Q: What does SOGGA11 give for Y₂Pt₁₀AlGa₃ (Amm2) (remark: doubtful: it includes the strain energy of another functional's geometry)?
A: The alloy formation enthalpy from the I4/mmm parent compounds YPt₅Al₂ and YPt₅Ga₂ is 0.871 meV per atom.